| compound | case | functional | remark | result |
|---|---|---|---|---|
| (010) 180° DW in polar Pca21-phase ZrO2 | with the tetragonal pattern reversed and the polar layers shifted by half a cell, strained across the polar axis by -1.5% along a and 0% along b | r2SCAN+rVV10 | - | mean bond length of Zr (inside a domain) 2.153 Å; mean bond length of Zr (at the wall) 2.154 Å; mean bond length of Zr (at the moving wall's transition state) 2.224 Å |
| diamond(111) with one C–H bond at each surface C atom | band of the torsion of CH3 bonded to Si (2 modes per cell) at the reacting site after the step C-H* + SiMe3(NMe2) → C-SiMe3* + HNMe2, A_cell = 0.9 nm² | rev-vdW-DF2 | not checked against measurements; the product may have lower forms; less sure, as it couples to atoms that were held | infrared intensity (per cell, field normal to the surface) 0.0 km/mol |
| dissociation of adsorbed SiClOCH3 into SiOCH3* and Cl* on Si-terminated TaSi2(10-12) | - | rev-vdW-DF2 | this method missed its lab check | activation barrier from the adsorbed reactant 0.39 eV |
| freestanding HfO2 membrane with (-101) faces and 8 cation layers, derived from the monoclinic P21/c polymorph | after adsorption of 1 H2O per 35 Å² on each of the two surfaces | r2SCAN+rVV10 | not checked against measurements | change from the bulk in the spacing between cation layers 1 and 2 (counted from the surface, mean of both faces) -5.8 %; change from the bulk in the spacing between cation layers 2 and 3 (counted from the surface, mean of both faces) 3.7 %; change from the bulk in the spacing between cation layers 3 and 4 (counted from the surface, mean of both faces) 0.4 %; change from the bulk in the spacing between cation layers 4 and 5 (counted from the surface, mean of both faces) -0.1 % |
| P21/c monoclinic phase of ZrO2 with Ca dopants at 3.12% of cation sites and charge-neutralizing O vacancies at 1.56% of sites | polar-phase (001) in-plane lattice, ε_∥ = -1%, this phase in its lowest-energy epitaxial orientation, single quasirandom Zr31CaO63 supercell | GGA-PBEsol | not checked against measurements | mean static permittivity (at fixed strain) 19.8; static permittivity normal to the film (at fixed strain, with its long axis along the film's normal and its twofold axis in the film's plane) 16.7; mean optical permittivity 5.25; lowest principal static permittivity (at fixed strain) 16.4; middle principal static permittivity (at fixed strain) 21.1; highest principal static permittivity (at fixed strain) 21.9 |
| gaseous IrH(CO)2 | name: dicarbonylhydridoiridium | ωB97M-V//ωB97X-D3(BJ) | - | change in the cation's energy on relaxing from the neutral's geometry -0.49 eV; change in the anion's energy on relaxing from the neutral's geometry -0.29 eV |
| Ga–O bond-breaking reaction of Ga(OH)2(H2O)-OGa(OH)2(H2O) (Ga2O3 cluster model) in water with NH2OH as the O-nucleophile | 3 additional explicit water molecules, 1 M etchant, pathway in which the metal first binds the incoming group | LC-ωPBE-D3(BJ)/SMD//B3LYP-D4 | this method missed its lab check; the metal has fewer neighbors than in many solids, so may react far more easily than its film; the metal may hold too few waters; ωB97M-V's barriers on metals are below measured ones; forms with a further bridge, which can be much lower, were left out | Gibbs energy barrier at 25 °C (largest rise from the reactants or any minimum reached first) 37.1 kJ/mol; log10 of the Eyring rate per bond in s⁻¹ (25 °C, 1 mol/L of etchant) 6.3 |
| wurtzite AlN with Ca on 8.33% of the cation sites and Ge on 8.33% of the cation sites | stress-free, one quasi-random Al40Ca4Ge4N48 cell, single domain | r2SCAN+rVV10 | not checked against measurements | piezoelectric constant e33 1.44 C/m²; piezoelectric constant e31 -0.54 C/m²; piezoelectric constant e15 -0.37 C/m²; piezoelectric constant e31,f of a clamped film -1.01 C/m² |
| amorphous InGaZnO4 cooled from the melt at 270 K/ps | O atom (bonded to 2 In and 1 Ga; to 3 In and 1 Ga without the defect; 3.84 Å from the defect) at an O vacancy (charge +2; the missing O was bonded to 1 In and 3 Zn; nearest metals Zn at 1.9 Å, Zn at 2.1 Å, In at 2.6 Å, Zn at 2.9 Å and Ga at 3.3 Å) | r²SCAN | such values missed their lab check; a learned potential made the glass; includes a lasting rearrangement of the glass | quadrupole coupling C_Q of ¹⁷O 5.14 MHz; field-gradient asymmetry η 0.32 |
| Si dangling bond (back-bonded to one Ge, one O and one Si) with added S near the interface between HfO2/SiO2 and Si0.75Ge0.25(001) strained to the Si lattice | d = 0.6 Å into Si0.75Ge0.25, measured from interface 1 (SiO2 on the upper (001) face of Si0.75Ge0.25) | r²SCAN | one site in one model; the site was built around H, so may be tight; a lower structure may be missing; the passivant also bonds to other atoms; the defect moves or rebonds away from this site; not checked against measurements | binding energy (positive if bound) relative to a free S atom (charge +1 before and after) 3.77 eV |
| the aqueous reaction HF + SiF2(NHSiH3)2 → SiF3(NHSiH3) + SiH3(NH2) | undissociated molecules at 1 mol/L in pure water, no explicit solvent | PBE0-D3(BJ)/SMD//B3LYP-D4 | checked against only a few measurements; the continuum hydrates HF too weakly | Gibbs energy of reaction at 25 °C -50.3 kJ/mol |
| the reaction (Cp)* → cyclo[CCHCHCHCH]* + H* on N/Ti-terminated TiN(100) | - | optB88-vdW//rev-vdW-DF2 | the same calculation in rev-vdW-DF2 missed its lab check | activation barrier from the adsorbed reactant 2.19 eV |